{"compound": "Si(NH2)3-NHSi(OH)3 + H2O reaction in aqueous solution (Si–N cleavage, silicon nitride cluster model)", "system": "3 additional explicit water molecules, pure water, associative mechanism", "method": "B3LYP-D4/C-PCM", "remark": "this method missed its lab check; probably overstates the barrier, as another protonated group would leave first; ωB97M-V's Si-N barriers are far below those from measured etch rates", "Gibbs energy rise at 25 °C (between the two points that set ωB97M-V's barrier) [kJ/mol]": 60.3}
{"compound": "Si-H bond oxidation by H2O2 in water (SiGe cluster model Si(GeH3)(OH)2-H)", "system": "3 additional explicit water molecules, 1 M etchant, stepwise oxidation", "method": "B3LYP-D4/C-PCM", "remark": "this method missed its lab check", "Gibbs energy rise at 25 °C (between the two points that set ωB97M-V's barrier) [kJ/mol]": 102.0}
{"compound": "aqueous-phase hydrolysis of the Si-Ge linkage by water in the SiH(OH)2-GeH3 cluster representing SiGe", "system": "3 additional explicit water molecules, pure water, associative mechanism", "method": "B3LYP-D4/C-PCM", "remark": "this method missed its lab check; a lower path may exist; ωB97M-V's barriers for Ge and SiGe are far above those from measured etch rates", "Gibbs energy rise at 25 °C (between the two points that set ωB97M-V's barrier) [kJ/mol]": 84.8}
{"compound": "H3O⁺-assisted hydrolysis of the Zr–N bond of ZrF3-NHZr(OH)3 (a model cluster for the oxidized zirconium nitride surface) in water", "system": "hydrolytic pathway, 1 M etchant, 3 added explicit waters", "method": "B3LYP-D4/C-PCM", "remark": "this method missed its lab check; the metal has fewer neighbors than in many solids, so may react far more easily than its film; the metal may hold too few waters; ωB97M-V's barriers on metals are below measured ones; forms with a further bridge, which can be much lower, were left out", "Gibbs energy rise at 25 °C (between the two points that set ωB97M-V's barrier) [kJ/mol]": 60.9}
{"compound": "aqueous SiH3-NHSiH3 + H2O reaction (Si–N cleavage, cluster model of hydrogen-rich nitride or polysilazane)", "system": "3 additional explicit water molecules, pure water, associative mechanism", "method": "B3LYP-D4/C-PCM", "remark": "this method missed its lab check; ωB97M-V's Si-N barriers are far below those from measured etch rates", "Gibbs energy rise at 25 °C (between the two points that set ωB97M-V's barrier) [kJ/mol]": 95.7}
{"compound": "wet-etch step in which aqueous OH⁻ breaks the Ge-Si bond of the SiGe cluster model GeF3-SiH3", "system": "associative pathway, 3 additional explicit waters, etchant concentration 1 mol/L", "method": "B3LYP-D4/C-PCM", "remark": "this method missed its lab check; ωB97M-V's barriers for Ge and SiGe are far above those from measured etch rates", "Gibbs energy rise at 25 °C (between the two points that set ωB97M-V's barrier) [kJ/mol]": 176.1}
{"compound": "combined attack of HF and H3O⁺ in water that cleaves the Zr–N bond of the oxidized zirconium nitride surface model Zr(OH)3-NHZr(OH)3", "system": "1 M pre-complexed etchant, +3 explicit H2O, new metal-ligand bond forms first", "method": "B3LYP-D4/C-PCM", "remark": "this method missed its lab check; rough, as its top isn't a saddle; the metal has fewer neighbors than in many solids, so may react far more easily than its film; the metal may hold too few waters; ωB97M-V's barriers on metals are below measured ones; forms with a further bridge, which can be much lower, were left out", "Gibbs energy rise at 25 °C (between the two points that set ωB97M-V's barrier) [kJ/mol]": 51.4}
{"compound": "wet-etch step in which aqueous HF2⁻ breaks the Ge-Si bond of the SiGe cluster model GeH(SiH3)2-SiH3", "system": "reactants plus 3 explicit H2O, etchant conc. 1 M, direct non-adduct route", "method": "B3LYP-D4/C-PCM", "remark": "this method missed its lab check; ωB97M-V's barriers for Ge and SiGe are far above those from measured etch rates", "Gibbs energy rise at 25 °C (between the two points that set ωB97M-V's barrier) [kJ/mol]": 181.3}